compound, space group, functional, elastic constant (C44) [GPa], elastic constant (C55) [GPa], elastic constant (C66) [GPa], elastic constant (C15) [GPa], elastic constant (C25) [GPa], elastic constant (C35) [GPa]
Fe3Pd8, C2/m, r2SCAN meta-GGA, 95.9, 54.7, 95.5, -16.0, -2.8, 26.3